Computed values

* Ti4AlGeSi6 [P-1], (001) surface: DFT (r2SCAN) (remark: on (001), next to Si and Ti) final-state energy for N2 dissociation onto adjacent sites (r2SCAN) -1.65 eV
* Y2GeSi [P21/m], (001) surface: DFT (r2SCAN) (remark: on (001), next to Si and Y) final-state energy for N2 dissociation onto adjacent sites (r2SCAN) -2.54 eV
* (112)-oriented SnNi2Dy2 surface [Immm]: DFT (r2SCAN) (remark: on (112), next to Dy and Ni) final-state energy for N2 dissociation onto adjacent sites (r2SCAN) -1.66 eV
* (101)-oriented Co2TiScSi2 surface [P21/m]: DFT (r2SCAN) (remark: on (101), next to Co, Si and Ti) final-state energy for N2 dissociation onto adjacent sites (r2SCAN) -1.44 eV
* (0001)-oriented Be2Fe surface [P63/mmc]: DFT (r2SCAN) (remark: on the Fe side of (0001), next to Be and Fe) final-state energy for N2 dissociation onto adjacent sites (r2SCAN) -1.21 eV
* (110)-oriented Mg4YbLi4 surface [I4/mmm]: DFT (r2SCAN) (remark: on (110), next to Li, Mg and Yb) final-state energy for N2 dissociation onto adjacent sites (r2SCAN) -3.44 eV
* (210)-oriented WTaB2 surface [P21/m]: DFT (r2SCAN) (remark: on (210), next to B, Ta and W) final-state energy for N2 dissociation onto adjacent sites (r2SCAN) -2.41 eV
* (001)-oriented OsAc5S4 surface [I4/m]: DFT (r2SCAN) (remark: on (001), next to Ac and Os) final-state energy for N2 dissociation onto adjacent sites (r2SCAN) -1.96 eV